Computed values

| formula | case | method | remark | ε(+6/+5) above E_V of bixbyite In2O3 [eV] |
|---|---|---|---|---|
| C on O's site near the interface of amorphous Al2O3 on bixbyite In2O3(001) | 0.4 Å into the amorphous Al2O3 from interface 1 | HISS | one site in one model; a metastable level in HSE06; the defect moves or rebonds away from this site; includes a wider rearrangement of the stack; the same calculation in HSE06 missed its lab check | 2.72 |